First-principles data

With r2SCAN+SOC, we obtain for the (10-10) face of Ba2Al [P-62m] (film 22.7 angstroms in thickness) (remark: doubtful: it includes the strain energy of another functional's geometry) a specific surface energy of 0.39 J/m2.

With r2SCAN, we obtain for the (11-20) face of RuCo3Ni3 [R3m] (film 3.8 angstroms in thickness) a DOS within ~0.2 eV of EF of 0.932 states/eV per atom, an electron spin polarization in an energy window around EF of -57.48 % and a highest spin magnetic moment among all atomic sites of 2.156 Bohr magnetons.

With PET-OMat-S (machine-learned potential), we obtain for the (100) face of MnNi4Ge [C2/m] (film 7.5 angstroms in thickness) a specific surface energy of 2.18 J/m2.

Calculations on a neutral missing Mg atom in MgIn2Se4 [Fd-3m] (relative to the pure elements, supercell of 28 atoms) with r2SCAN+rVV10 yield a formation energy of 4.80 eV.

With HSE06, we obtain for the (100) surface of SrCa4S5 [C2/m] (5.8 Å film) a computed Eg of 1.60 eV.

Calculations on the (100) surface of NbNi2Al5 [I4/mmm] (5.9 Å film) with EV93 yield a work function Φ of 4.07 eV.

Calculations on the (110) surface of Ca2Ge3O8 [C2/m] (5.1 Å film) with r2SCAN yield a specific surface energy of 0.90 J/m2.

Calculations on the (010) face of Ti3MoC4 [C2/m] (film 6.1 angstroms in thickness) with r2SCAN yield a specific surface energy of 3.43 J/m2.

With MN12-SX, we obtain for Cd2GeAs4 [Pnma] a computed max. energy gap near EF of 0.569 eV and a computed HOMO-LUMO energy gap ΔEHL of 0.569 eV.

With rev-vdW-DF2, we obtain for a neutral Al-on-Ga antisite in YPt4GaAl2 [R-3m] (32-atom cell, from the pure elements) (remark: doubtful: it includes the strain energy of another functional's geometry) a formation energy of -1.06 eV.

With HSEsol, we obtain for Re on the Cr site in Cr2GaC MAX phase (substituted fraction x = 1/16) a DOS within ~0.4 eV of EF of 0.226 states/eV per atom, an electron spin polarization in an energy window around EF of 20.82 %, a net μ_spin per cell of 34.7 Bohr magnetons and a highest spin magnetic moment among all atomic sites of 2.530 Bohr magnetons.

Calculations on Zr3MnIn6 [Pm] with HSE06 yield a computed Eg of 0.00 eV.

Calculations on the (010) face of TiSi [Cmcm] (film 14.0 angstroms in thickness) with vdW-DF2 yield a DOS within ~0.2 eV of EF of 0.837 states/eV per atom.

With r2SCAN+SOC, we obtain for In on the Sb site in famatinite Cu3SbS4 [I-42m] (substituted fraction x = 1/4) (remark: doubtful: it includes the strain energy of another functional's geometry) a substitutional energy of -1.38 eV.

Calculations on Ni substituting for Ir in La2Ir3Ga [R-3m] (1 in 12) with r2SCAN yield a substitutional energy of 0.75 eV.

With r2SCAN, we obtain for neutral Al on the Ti site in TiAl7 [P2/m] (Ti-rich limit, 32-atom supercell) a formation energy of 0.97 eV.

With r2SCAN, we obtain for a neutral missing Ge atom (next to 3 Si and 1 Sn) in SnGe5Si8 [Cm] (relative to the pure elements, supercell of 42 atoms) a formation energy of 2.17 eV.

With LDA+U, we obtain for Ca2TiPb3O10 [P-1] an electron effective mass m* of 0.29 m₀.

Calculations on Bi3SbSe8 [P1] with HSE06+D3 yield a volume of 29.3 Å³/atom.

With PBEsol, we obtain for the (001) surface of Sc2W2C3 [C2/m] (10.3 Å film) a specific surface energy of 2.42 J/m2.

Calculations on SnGe2SiTe2S6 [P1] with MACE-MPA-0+D3(BJ) (machine-learned potential) yield a Hill-averaged shear modulus GH of 14.65 GPa, a Hill-averaged Young's modulus of 37.71 GPa, an ω_max(Γ) of the simulation cell of 469.8 cm⁻¹, an alloy formation enthalpy from the P-4 parent compounds SnGe2SiTe8 and SnGe2SiS8 of 16.00 meV atom⁻¹, a Poisson's ratio (Voigt–Reuss–Hill average) of 0.287 and a polycrystalline longitudinal sound velocity of 3.558 km/s.

Calculations on a neutral missing Cu atom in LaCuAuGe2 [I-4m2] (25-site supercell) with r2SCAN-L yield a DOS within ~0.4 eV of EF of 0.327 states/eV per atom.

With DD-r2SCANH, we obtain for P on the N site in Zr2N2Se [P6_3/mmc] (substituted fraction x = 1/16) a computed max. energy gap near EF of 0.817 eV and a computed HOMO-LUMO energy gap ΔEHL of 0.817 eV.

Calculations on neutral Co on the Hf site in Hf2Co3Si4 [P2_1/c] (relative to the pure elements, supercell of 36 atoms) with SevenNet-l3i5 (machine-learned potential) yield a formation energy of 2.48 eV.